Compound & System & Method & Remark & Result \\
\hline
attack of OH⁻ in water that breaks the Si-Si dimer bond (Si(OH)-Si) of a nine-atom Si(100) cage capped with H (a silicon cluster model) & adduct-free direct pathway, 1 M etchant, 3 added explicit waters & PBE0-D3(BJ)/SMD//B3LYP-D4 & this method missed its lab check & ΔG of the reactant complex vs. separated reactants (25 °C) -21.2 kJ mol⁻¹; ΔG(TS1) vs. separated reactants (Si-O forms, Si-Si breaks, 25 °C) 50.7 kJ mol⁻¹; Gibbs free energy of the intermediate (bond cleaved, new group on the central atom) relative to the separated reactants at 25 °C -27.7 kJ mol⁻¹; free energy of the hydrogen-transfer transition state TS2 with respect to the isolated reactants at 25 °C -15.1 kJ mol⁻¹; free energy of the product complex with respect to the isolated reactants at 25 °C -75.9 kJ mol⁻¹ \\
gaseous GeF3I⁺ & doublet, cation of: trifluoroiodogermane & ωB97X-D3(BJ) & - & ZPE correction 0.217 eV; lowest harmonic frequency 70 1/cm; highest harmonic frequency 841 1/cm \\
clean w-ZnO(10-10) & reaction Zn* + HfCl4(g) → [1 Hf in Zn's place, with 2 Cl adsorbed]* + ZnCl2(g) at a top Zn atom (originally bonded to 3 O), periodic surface cell, 1.34 nm² in area & ωB97M-V//r²SCAN+rVV10 & not checked against measurements & ΔE of the conversion reaction -3.15 eV \\
amorphous In-Ga-Zn oxide (In:Ga:Zn = 2:1:1) & O atom (bonded to 3 In and 1 Zn at 1.97 to 2.22 Å), defect-free, quenched sample 1 & LAK on r²SCAN geometries & such values missed their lab check; a learned potential made the glass & ¹⁷O NMR quadrupolar coupling parameter C_Q -1.89 MHz \\
second intermediate in the aqueous cleavage of the Si-Si bond of Si(OH)F-Si on an edge of a ten-atom cage cut from silicon and capped with H, as on a (100) face (a cluster model of silicon) by F⁻ & 3 further explicit waters, etchant at 1 mol/L, associative path; at this point: with the bond broken and a new group on the center & B3LYP-D4/C-PCM & - & distance between the central Si and the leaving Si 4.004 Å \\
Hf adatom defect in free-standing monolayer InSe & - & r²SCAN+rVV10 & such values missed their lab check & trap level Et − Ev (2+/+) 0.22 eV; trap depth Ec − Et (2+/+) 1.85 eV; absolute (+2/+1) transition level (vacuum level = 0) -6.05 eV \\
In-Ga-Zn oxide (amorphous, 1:3:2 metal atomic ratio) & Ga atom (neighbours O at 1.77, 1.80 and 1.81 Å; nearest metal Ga at 2.83 Å; 2.32 Å from the defect) at an O vacancy (charge +2; the missing O was bonded to 2 Ga and 1 Zn; nearest metals Ga at 2.3 Å, Zn at 2.7 Å, Ga at 3.2 Å, Ga at 3.4 Å and Zn at 3.5 Å) & r2SCAN meta-GGA & such values missed their lab check; a learned potential made the glass & C_Q(⁷¹Ga) 63.5 MHz; electric field gradient asymmetry parameter 0.22 \\
uncovered Cu(111) substrate & one impact of a neutral 25 eV Ar atom, incident along the normal, on a line that passes 0.71 Å from Cu at the top and 1.90 Å from Cu at the top, slab at 0 K & r²SCAN molecular dynamics & not checked against measurements; one trajectory, not a mean & no. of slab bonds still broken at the end 0.00 \\